Simulation summary

Li<sub>2</sub>PbO<sub>3</sub> (lithium metaplumbate), (010) surface slab, ~14 Å thick, outermost Pb replaced by Cr / DFT (PBEsol) / E<sub>vac</sub> − E<sub>CBM</sub>: 5.02 eV